Simulation summary

GGA-PBEsol predicts that La2GaTe (space group R-3m) has a volume of 31 Å³ per atom.
GGA-PBEsol predicts that SrAu2Ga2 (space group P4/nmm) has a volume of 21 Å³ per atom.
r²SCAN predicts that Sr2Au6In intermetallic (space group Fm-3m) (pressure: 1 GPa) has a volume of 24 Å³ per atom.
GFN1-xTB (tight binding) gives Pb4SnSe3Te2 (space group I4mm) (-1% biaxial strain parallel to (001)) a volume of 26 Å³ per atom.